Q: What does HISS give for an As dopant on a Se site in CoSe in P-3m1, trigonal (sublattice concentration 1/18) (remark: doubtful: the cells may be in different spin or electronic states, so their differences needn't come from the stated change)?
A: The DOS near EF (about ±0.4 eV) is 0.414 states/eV per atom.

Task: estimate the DFT (r2SCAN) result for Zr substituting for La (20-fold site) in LaPt2Ni in C2/m (1 in 9).
Answer: DOS near EF (about ±0.4 eV) 0.671 states/eV per atom, near-EF spin polarization -16.62 %, M_tot per cell 3.354 Bohr magnetons and maximum local spin moment 0.480 Bohr magnetons